Simulation summary

PBE predicts that the (0 1 0) Sn2STe surface (Cm) (4.3 Å film) has an IP of 4.75 eV.
r2SCAN gives the (11-20) sodium tantalate surface (R3c) (5.5 Å film) an IP of 6.11 eV.
HSE06@PBE predicts that the (11-20) surface plane of CdZnTe2 (cadmium zinc telluride) (R3m) (4.5 Å film) has an IP of 5.92 eV.
Measurements on CsCl (Pm-3m) find an ionisation energy of 7.71 eV (photoelectric threshold). PBE gives the (110) surface of α-CsCl (Pm-3m) (11.5 Å film) an IP of 5.06 eV.
PBEsol gives an atomically thin sheet of Hf2Se3S (Cm) (3 layers) an IP of 5.56 eV.
PBE predicts that the (110) surface of ScInN2 (P4/mmm) (4.6 Å film) has an IP of 3.86 eV.
HSEsol predicts that a neutral selenium antisite on the tellurium site (Se_{Te}) (site 2 of 8) in a sheet of Bi5SbSeTe8 (30-atom cell) (remark: doubtful: the reference from which the result counts may be unsound) has an IP of 5.78 eV.
Experimentally, AlN (P63mc) has an ionisation energy of 9.5 eV (air-exposed epitaxial film, unchanged after sputter and anneal, synchrotron ARUPS). PBE predicts that the (11-20) aluminum nitride surface (9.4 Å film) has an IP of 5.83 eV.